Crystal  Case  Theory  Remark  Result
the reaction Al(CH3)3* + ScI3* → Al(CH3)3I* + ScI2* on Al/Sc-terminated Al3Sc(111)  -  harmonic transition-state theory on r2SCAN+rVV10//rev-vdW-DF2  the same calculation in rev-vdW-DF2 missed its lab check on barriers; the saddle is only one stage's, and another may be higher; DFT didn't follow the whole path  log10 k<sub>fwd</sub> (s⁻¹ per site, unit coverages) at 200 °C 2.4; log10 k<sub>fwd</sub> (s⁻¹ per site, unit coverages) at 300 °C 4.5; log10 k<sub>fwd</sub> (s⁻¹ per site, unit coverages) at 400 °C 5.9
gaseous HfH(NMe2)  name: (dimethylamido)hydridohafnium  ωB97M-V//ωB97X-D3(BJ)  the spin-orbit correction may lower a closed shell slightly too much  Hf 6s contribution to the hole orbital after ionisation without geometry relaxation 49 %; Hf 5d contribution to the hole orbital after ionisation without geometry relaxation 41 %; proportion of the orbital vacated on vertical ionisation lying outside the occupied shells of the free atoms 6 %; √⟨r²⟩ of the orbital emptied upon vertical ionization 1.8 Å
gaseous Zr2(C6H18N4Si)2(NMe2)4 in the saturated vapor over solid Zr2(C6H18N4Si)2(NMe2)4 (C6H18N4Si has SMILES CN(C)[Si]([N-2])(N(C)C)N(C)C)  molecular crystal, space group C2/c, 2 formula units per primitive cell  r2SCAN+rVV10//rev-vdW-DF2  the same calculation in rev-vdW-DF2 missed its lab check on differences between like compounds; melting and decomposition are ignored  mole fraction at T(P<sub>vap</sub> = 1 Torr) 1
polar orthorhombic (Pca21) ZrO<sub>2</sub> with La on 6.25% of the cation sites and compensating vacancies on 1.56% of the O sites  (001) film at 0% biaxial strain, one quasi-random Zr30La2O63 cell  LDA  not checked against measurements  unit-cell dimension a 5.239 Å; lattice parameter b 5.041 Å; c-axis length 5.077 Å
breaking of the germanium-germanium bond in GeH(GeH<sub>3</sub>)F-GeH<sub>3</sub> (a molecular model of germanium) by the OH⁻ ion in water  3 further explicit waters, etchant at 1 mol/L, associative path  ωB97M-V/SMD//B3LYP-D4  this method missed its lab check; ωB97M-V's barriers for Ge and SiGe are far above those from measured etch rates  Δ‡G at 25 °C (greatest increase from the reactants or any preceding local minimum) 86.1 kJ/mol; lg(k/s⁻¹) per bond from Eyring theory at 25 °C and c(etchant) = 1 mol/L -2.3; common logarithm of the per-bond second-order rate constant k<sub>2</sub> in L mol⁻¹ s⁻¹ (Eyring theory, 25 °C, infinite dilution) -1.6
densified vitreous SiO<sub>2</sub>  reaction Si-O + H2O → Si-OH + H-O of one molecule with one Si-O bond, at one 1.65 Å bond picked for a low transition state, with the attacked Si bonded to 4 O, and the leaving O to 2 Si at an angle of 123° to the bond, in the product  r2SCAN+rVV10  the glass is a bond-switching model  distance between the attacked Si and the leaving O 2.75 Å; d(Si–O) between the attacked atom and the O from the molecule 1.62 Å; distance between the O of the molecule and the transferred H 2.75 Å; distance between the leaving O and the transferred H 0.97 Å
TiN(001)/m-ZrO<sub>2</sub>(010)/TiN(001) stack with 5.5 extra O atoms per nm²  O atom (bonded to 3 Zr at 2.08 to 2.16 Å; 4.2 Å into the monoclinic ZrO2(010) from the electrode's outer plane) in a stack  r2SCAN ΔSCF  atoms' shifts narrowly missed their lab check; one small model of the interface; the shift's zero is unsure by a few tenths of an eV  O 1s XPS chemical shift referenced to the average binding energy of sites 3 to 5.5 Å from the metal in monoclinic ZrO<sub>2</sub>(010) -0.32 eV
B1-phase Ga<sub>0.75</sub>Sc<sub>0.25</sub>N with B occupying 8.33% of cation sites  stress-free, one quasi-random Ga32Sc12B4N48 cell  HSE06 on r2SCAN+rVV10 geometries  this method missed its lab check  calculated E<sub>g</sub> (counting any defect levels) 3.30 eV